First-principles data

Within HSE06 on r2SCAN geometries (VASP), In_Si at the (111) extrinsic stacking fault in Si [Fd-3m, No. 227] (-1 charge state, referenced to the corresponding site in the bulk) (remark: not checked against measurements) is found to have a site energy (1.2 Å from the fault's middle, in cubic stacking) of -0.028 eV, a site energy (2.0 Å from the fault's middle, in hexagonal stacking) of -0.065 eV and a site energy (4.3 Å from the fault's middle, in hexagonal stacking) of -0.069 eV. Within optB88-vdW//rev-vdW-DF2, the reaction AlH2(acac)* → AlH(acac)* + H* on Al-terminated θ-CuAl2(001) (acac: acetylacetonate) (remark: the same calculation in rev-vdW-DF2 missed its lab check) is found to have an energy of the transition state relative to the gas-phase reactant of -1.57 eV. Within r2SCAN, an O atom (neighbours Ga at 1.86 Å (which has 3 O), In at 2.09 Å (5 O), In at 2.43 Å (6 O); 2.89 Å from the defect) at interstitial H (charge -1; as H on metal; nearest metals Ga at 1.5 Å, Ga at 3.0 Å, In at 3.0 Å, Ga at 3.1 Å and Ga at 3.2 Å) in amorphous ternary oxide containing indium and gallium in a mole ratio of 3 to 1 (remark: such values missed their lab check; a learned potential made the glass; usually not the lowest form at this charge) is found to have a quadrupole coupling C_Q of ¹⁷O of 5.77 MHz and a field-gradient asymmetry η of 0.72. CH2(ads) on NiSi2(111) with Si termination was studied in rev-vdW-DF2 (remark: this method missed its lab check), where its formation energy (against CH4(g) and H2(g)) equals 1.07 eV. Within PBEsol ΔSCF on r2SCAN geometries, a Ti atom (bonded to 4 N at 1.96 to 2.12 Å and 1 O at 2.09 Å; 3.2 Å from the defect's centre; in the electrode's outer plane) at Al on N's site (2.4 Å into the monoclinic HfO2(010) from the electrode's outer plane) in a stack of monoclinic HfO2(010) sandwiched between TiN(001) electrodes with an excess of 3.7 O atoms/nm² (remark: atoms' shifts narrowly missed their lab check; one small model of the interface; includes a wider rearrangement of the stack; atoms move off their sites) is found to have a core-level Ti 2p3/2 binding energy (from the Fermi level, calibrated to one measured line) of 455.61 eV, a core-level Ti 2p binding-energy shift (relative to the mean line inside the electrode without the defect) of 0.18 eV, an initial-state part of the Ti 2p shift (relative to the mean line inside the electrode without the defect) of 0.16 eV and a final-state (screening) part of the Ti 2p shift (relative to the mean line inside the electrode without the defect) of 0.02 eV. One H2O molecule in organosilicate glass (SiCOH) with one methyl group to each Si (modelled as Si22C22O33H66) (at one cell's bottleneck, centred 1.62 Å from the nearest atom of the undisturbed glass, closest contact H to O 1.94 Å) was studied in transition-state theory on r2SCAN+rVV10 (remark: not checked against measurements; the glass is a bond-switching model; uncertain by an order of magnitude or more; a real film may be far more permeable), where its log10 of the permeability in mol/(m s Pa) (that cell's, dilute gas, 200 °C) equals -13.9 and its log10 of the permeability in mol/(m s Pa) (that cell's, dilute gas, 400 °C) equals -14.1. Within HSE06-D3(BJ)//r2SCAN+rVV10, the etch step (*Ge)GeF3 + H2O(g) → *GeH + GeF3(OH)(g) (H2O breaking the last Ge-Ge back bond; once the site has reacted with 2 HF) on (2×1)-reconstructed Ge(100) surface with each dimer atom capped by a single H (simulation cell of 1.28 nm²) (remark: not checked against measurements) is found to have an adsorption energy before reaction (negative if bound) of -0.30 eV. The band of the umbrella of CH3 bonded to Si (mixed with the rock of CH3 bonded to N; 2 modes per cell) at the reacting site after the step O-H* + SiMe2(NMe2)2 → O-SiMe2(NMe2)* + HNMe2 on low-cristobalite SiO2(101) (single-silanol coverage: 4.9 nm⁻²) (in-plane cell area of 1.6 nm²) was studied in rev-vdW-DF2 (remark: not checked against measurements; the product may have lower forms), where its infrared intensity (per cell, field normal to the surface) equals 15 km/mol. the electron-impact fragmentation of CHF2O gas into the cation COF2⁺ and the atomic anion H⁻ (parent molecule: difluoromethoxy radical) was studied in B2GP-PLYP-D3(BJ)//ωB97X-D3(BJ) (remark: not checked against measurements), where its thermochemical threshold energy at 0 K equals 12.52 eV. Within PBE0-D3(BJ)/SMD//B3LYP-D4 with 12 explicit outer waters, the proton dissociation step [Ni(H2O)6]^2+ <=> [Ni(OH)(H2O)5]^+ + H^+ in water (remark: the same calculation in ωB97M-V/SMD missed its lab check; the method's mean absolute error on like measurements is 2.2 log units) is found to have a pKa at 25 °C of 5.6. Within LAK, CsCl-type RhMg [Pm-3m, No. 221] (relaxed using the r2SCAN functional) is found to have a mean Fermi velocity of 8.22 ×10⁵ m/s. 4H-SiC (P63mc) with B on 1.56% of the Si sites (7.6×10²⁰ cm⁻³) (periodic array of neutral dopants, site beside 4 C (hexagonal), at the undoped r2SCAN lattice, a competing form, moved to the site beside 4 C (quasi-cubic), site symmetry 3m) was studied in r2SCAN (remark: not checked against measurements), where its energy relative to the preferred form with site symmetry 3m equals 0.03 eV, its mean nearest-neighbor distance of B equals 1.764 Å, its shortest nearest-neighbor distance of B equals 1.750 Å, its longest nearest-neighbor distance of B equals 1.769 Å and its displacement of B from the lattice site equals 0.02 Å. Within HSE06, an adatom of O on free-standing monolayer PdSe2 (pentagonal) (remark: such values missed their lab check) is found to have a transition level above valence band (0/-1) of 2.45 eV, a transition level below conduction band (0/-1) of -0.24 eV and a transition level relative to the vacuum level (0/-1) of -3.53 eV. Within RPBE, the C54 TiSi2(001) / about 5 Å of melt-quenched TaN / C54 TiSi2(001) junction (the lowest in energy of 3 small samples, listed from the bottom up, close-packed rows parallel, with a the shortest axis and c the longest) (remark: the same calculation in r2SCAN missed its lab check; a learned potential made the glass; the film is partly ordered; the film has reacted with the leads; the parted faces rebuild) is found to have a relaxed work of separation (at the weakest rigid cut) of 2.50 J/m². Within PBEsol ΔSCF on r2SCAN+rVV10 geometries, a surface Mo atom (bonded to 10 Mo, and to N of the adsorbate; level with the adsorbate-free surface's top heavy atom; one of 3 alike) beside intact adsorbed N2O on bare Mo(110) (coverage 0.89 per nm²) (remark: at best metastable, as a reacted form is lower) is found to have a core-level Mo 3d5/2 binding energy (from the Fermi level, calibrated to one measured line) of 227.79 eV and a core-level Mo 3d5/2 binding-energy shift (relative to the substrate's own line) of -0.11 eV. Within B2GP-PLYP-D3(BJ)//ωB97X-D3(BJ), the gas-phase dissociative electron attachment e⁻ + GeH3Et → GeH2Et⁻ + H (remark: not checked against measurements) is found to have a thermochemical threshold energy at 0 K of 2.15 eV.